At the PBEsol ΔSCF on r2SCAN+rVV10 geometries level, an O atom (bonded to C, and to Al of the surface) of intact adsorbed acetylacetone (enol) on AlN(0001) with 0.75 F per top-layer Al atom (coverage 1.00 per nm²) (remark: not checked against measurements; the slab has an unscreened polarization field; a bond of the surface opens) shows a core-level O 1s binding-energy shift (relative to O bonded to C in gaseous Hacac) of 1.29 eV.

According to r2SCAN ΔSCF on r2SCAN+rVV10 geometries, an O atom (bonded to C, and to In of the surface; accepting an H bond from O) of intact adsorbed hexafluoroacetylacetone (enol) on bare bixbyite In2O3(111) (coverage 0.56 per nm²) (remark: not checked against measurements) has a core-level O 1s binding-energy shift (relative to O bonded to C in gaseous Hhfac) of -2.16 eV, an initial-state part of the O 1s shift (relative to O bonded to C in gaseous Hhfac) of -0.89 eV and a final-state (screening) part of the O 1s shift (relative to O bonded to C in gaseous Hhfac) of -1.27 eV.

At the r2SCAN ΔSCF level, an O atom (neighbours Ga at 1.86 Å (which has 4 O), Ga at 1.95 Å (4 O), In at 2.06 Å (6 O); 2.61 Å from the defect) at an O vacancy holding two H (charge 0; as two H on metals; the missing O was bonded to 2 In and 1 Ga; nearest metals Ga at 1.7 Å, In at 2.2 Å, In at 2.2 Å, In at 3.6 Å and Ga at 3.7 Å) in amorphous indium gallium oxide with an atomic In:Ga ratio of 1:1 (remark: not checked against measurements; a learned potential made the glass) shows a core-level O 1s binding-energy shift (relative to its element's mean in the defect-free film) of -0.28 eV.

At the HSE06 ΔSCF on r2SCAN geometries level, an O atom (neighbours Ga at 1.95 Å (which has 4 O), Ga at 1.99 Å (4 O), Zn at 2.11 Å (5 O), In at 2.33 Å (5 O); 1.64 Å from the defect) at an O vacancy (charge +2; the missing O was bonded to 2 In, 1 Ga and 1 Zn; nearest metals Ga at 1.6 Å, Zn at 1.9 Å, In at 2.5 Å, In at 2.7 Å and In at 3.3 Å) in amorphous In-Ga-Zn-O (In:Ga:Zn = 2:1:2) (remark: not checked against measurements; a learned potential made the glass; includes a lasting rearrangement of the glass; without the cell's charged background, about 0.2 eV higher per unit of positive charge) shows a core-level O 1s binding-energy shift (relative to its element's mean in the defect-free film) of 0.82 eV.

According to r2SCAN ΔSCF on r2SCAN+rVV10 geometries, an O atom (in MoO2; bonded to Mo, and to Hf of the surface) of the adsorbed product of the step O-H* + O-MoO2Cl* → (O)2MoO2* + HCl (earlier: MoO2Cl2 binds at O-H and loses Cl as HCl) on (001)-oriented monoclinic HfO₂ after surface hydroxylation (7.6 × 10¹⁴ OH/cm² in bridging sites) (coverage 0.95 per nm²) (remark: not checked against measurements; the product may have lower forms) has a core-level O 1s binding-energy shift (relative to O bonded to Mo in gaseous MoO2Cl2) of -2.78 eV, an initial-state part of the O 1s shift (relative to O bonded to Mo in gaseous MoO2Cl2) of -1.41 eV and a final-state (screening) part of the O 1s shift (relative to O bonded to Mo in gaseous MoO2Cl2) of -1.37 eV.

At the r2SCAN ΔSCF level, Zr on the La site paired with an O self-interstitial (Zr_La–Oᵢ) in hexagonal lanthanum sesquioxide (charge +1, on the O site with 6 La at 2.73 Å, atom: O with 1 O at 1.47 Å, 1 Zr at 2.27 Å and 3 La at 2.50 to 3.11 Å, part of the defect) (remark: such values missed their lab check) shows a core-level O 1s binding-energy shift (relative to the mean over O's sites in the perfect crystal) of 2.97 eV, an initial-state part of the O 1s shift (relative to the mean over O's sites in the perfect crystal) of 2.58 eV and a final-state (screening) part of the O 1s shift (relative to the mean over O's sites in the perfect crystal) of 0.39 eV.

At the HSE06 ΔSCF on r2SCAN geometries level, an O atom (of a hydroxyl; neighbours Zn at 1.99 Å (which has 4 O), Zn at 2.04 Å (4 O), Zn at 2.07 Å (5 O); H at 0.999 Å; 1.0 Å from the defect) at interstitial H (charge +1; as a hydroxyl; nearest metals Zn at 2.3 Å, Zn at 2.4 Å, Zn at 2.6 Å, Zn at 2.7 Å and Zn at 2.8 Å) in amorphous indium zinc oxide with an atomic In:Zn ratio of 1:5 (remark: a learned potential made the glass; includes a lasting rearrangement of the glass; without the cell's charged background, about 0.2 eV higher per unit of positive charge) shows a core-level O 1s binding-energy shift (relative to its element's mean in the defect-free film) of 0.89 eV.

At the PBEsol ΔSCF on r2SCAN geometries level, an O atom (bonded to 1 Si at 1.68 Å and 2 Hf at 2.15 to 2.31 Å; bonded to the added Si; 2.1 Å into the monoclinic HfO2(010) from the electrode's outer plane) at Si on Ti's site (0.5 Å outside the electrode's outer plane) in a stack of metal-insulator-metal stack of monoclinic (010) HfO₂ with (001) TiN electrodes (remark: atoms' shifts narrowly missed their lab check; one small model of the interface; the stack has a lower, rebuilt form; the shift's zero is unsure by a few tenths of an eV) shows a core-level O 1s binding-energy shift (relative to the mean line 3 to 5.5 Å from the metal in the monoclinic HfO2(010) without the defect) of 0.04 eV, an initial-state part of the O 1s shift (relative to the mean line 3 to 5.5 Å from the metal in the monoclinic HfO2(010) without the defect) of -0.13 eV and a final-state (screening) part of the O 1s shift (relative to the mean line 3 to 5.5 Å from the metal in the monoclinic HfO2(010) without the defect) of 0.17 eV.

According to HSE06 ΔSCF on r2SCAN geometries, an O atom (neighbours Ga at 1.81 Å (which has 4 O), In at 2.10 Å (6 O), In at 2.27 Å (5 O); 3.37 Å from the defect) at an O vacancy (charge 0; the missing O was bonded to 4 In; nearest metals In at 1.8 Å, In at 1.9 Å, In at 1.9 Å, In at 3.6 Å and In at 3.7 Å) in amorphous In-Ga-Zn-O (In:Ga:Zn = 5:1:3) (remark: not checked against measurements; a learned potential made the glass) has a core-level O 1s binding-energy shift (relative to its element's mean in the defect-free film) of -0.42 eV.

According to r2SCAN ΔSCF, an O atom (bonded to 3 Hf at 2.04 to 2.13 Å; 2.6 Å from the defect's centre; 3.8 Å into the monoclinic HfO2(010) from the electrode's outer plane) at interstitial H (1.6 Å into the monoclinic HfO2(010) from the electrode's outer plane) in a stack of sandwich of m-phase HfO₂(010) between molybdenum (110) slabs (oxygen content raised by 5.6 atoms per nm²) (remark: atoms' shifts narrowly missed their lab check; one small model of the interface) has a core-level O 1s binding-energy shift (relative to the same atom without the defect) of -0.15 eV.

At the r2SCAN ΔSCF on HSE06 geometries level, an O atom (bonded to 3 Si at 1.74 to 1.81 Å; 4.7 Å from the defect's centre; 5.6 Å into the amorphous SiO2 from the interface at the C face (000-1) of 4H-SiC) at an O vacancy (charge +2; 2.5 Å into the amorphous SiO2 from the interface at the C face (000-1) of 4H-SiC) in a stack of SiO₂ on 4H-SiC(0001) and (000-1) (remark: atoms' shifts narrowly missed their lab check; one small model of the interface; atoms move off their sites; not converged with the cell's size) shows a core-level O 1s binding-energy shift (relative to the same atom without the defect) of 2.99 eV.

At the LAK ΔSCF on r2SCAN geometries level, an O atom (neighbours Ga at 1.82 Å (which has 4 O), Ga at 1.94 Å (4 O), Ga at 1.94 Å (5 O); H at 2.29 Å; 2.29 Å from the defect) at an O vacancy with one H 2.2 Å away (charge -1; as H on metal; the missing O was bonded to 2 Ga and 1 Zn; the metals nearest to the vacant site are Ga at 1.4 Å, Ga at 1.6 Å, Zn at 2.4 Å, Ga at 2.7 Å and Zn at 3.1 Å) in amorphous Ga-Zn oxide (Ga:Zn = 5:1) (remark: not checked against measurements; a learned potential made the glass; metals trap two of the electrons; without the cell's charged background, about 0.2 eV higher per unit of positive charge) shows a core-level O 1s binding-energy shift (relative to its element's mean in the defect-free film) of -0.71 eV.